double perovskite NaLa2TaO6, +1.5% shear strain between [010] and [001] by DFT-r2SCAN (remark: doubtful) → hole mass (harmonic mean over directions) 3.035 m_e
rhombohedral SrB2S4 (#148) by DFT-PBEsol → hole mass (harmonic mean over directions) 1.652 m_e
H2CdF4 (C2/m) by DFT-PBEsol → hole mass (harmonic mean over directions) 2.471 m_e
orthorhombic Al2NP (#51) by TASK (remark: doubtful: the cells may differ in a second way, such as a distortion that only some of them made, so their differences needn't come from the stated change) → hole mass (harmonic mean over directions) 0.313 m_e
monoclinic Cd3Zn2Se3TeS (#8) by DFT-r2SCAN → hole mass (harmonic mean over directions) 0.524 m_e
orthorhombic LiC2N3 (#63) by DFT (LDA) → hole mass (harmonic mean over directions) 1.984 m_e
PbMg4S3Se2 (Imm2) by DFT-r2SCAN (remark: doubtful) → hole mass (harmonic mean over directions) 2.186 m_e
hexagonal CuCNO (#186) by DFT (LDA) (remark: doubtful) → hole mass (harmonic mean over directions) 1.874 m_e
rhombohedral KAgC2N2 (#166), -1% uniaxial strain along [1-100] by DFT-PBEsol → hole mass (harmonic mean over directions) 2.658 m_e, energy relative to the unstrained cell 0.087 meV/atom, uniaxial stress, positive in tension -0.067 GPa
NaFeAlH6 (P312), -1.5% biaxial strain in the (0001) plane by DFT-HSE06 (remark: doubtful) → hole mass (harmonic mean over directions) 7.021 m_e
monoclinic C4H12Cl2PtS2 (#14), at 1 GPa by r2SCAN+D3(BJ) (remark: doubtful) → hole mass (harmonic mean over directions) 9.280 m_e
B8 magnesium telluride, -0.5% uniaxial strain along [1-100] by HLE17 → hole mass (harmonic mean over directions) 0.398 m_e
orthorhombic selenium(IV) oxide (#41) by r2SCAN+D3(BJ) (remark: doubtful) → hole mass (harmonic mean over directions) 1.619 m_e
AuCl3 (P21/c), +1% biaxial strain in the (001) plane, other dimensions held by r2SCAN+D3(BJ) (remark: doubtful) → hole mass (harmonic mean over directions) 2.327 m_e
rutile SnO2 (P42/mnm) by WC → hole mass (harmonic mean over directions) 1.391 m_e
orthorhombic SrCaZnP2 (#36) by vdW-DF → hole mass (harmonic mean over directions) 0.359 m_e
Cu2ZnTiS4 (I-4) by DFT-HSE06 (remark: doubtful) → hole mass (harmonic mean over directions) 1.169 m_e
3R-molybdenum diselenide, +2% uniaxial strain along [0001], other dimensions held by r2SCAN+D3(BJ) → hole mass (harmonic mean over directions) 0.960 m_e, energy relative to the unstrained cell 0.858 meV/atom, uniaxial stress, positive in tension 0.811 GPa [expt.: MoSe2 (phase not stated): hole mass 0.67 m_e (monolayer, spin-resolved, lighter of two spin-split valence bands)]
C12H36Cl12O6S6Tc3 (P-1), at 3 GPa by DFT-r2SCAN (remark: doubtful) → hole mass (harmonic mean over directions) 4.562 m_e
orthorhombic CsLaCdS3 (#63) by DFT-PBEsol (remark: doubtful) → hole mass (harmonic mean over directions) 0.841 m_e
trigonal B2Al4As5P (#156) by TASK → hole mass (harmonic mean over directions) 0.298 m_e
thortveitite (Sc2Si2O7) (C2/m), at 2.5 GPa by DFT-r2SCAN → hole mass (harmonic mean over directions) 2.950 m_e
CaSn2O5 (C2/c) by PBEsol+D3 → hole mass (harmonic mean over directions) 2.641 m_e
monoclinic MgSbSe2I (#12) by DFT-r2SCAN → hole mass (harmonic mean over directions) 0.712 m_e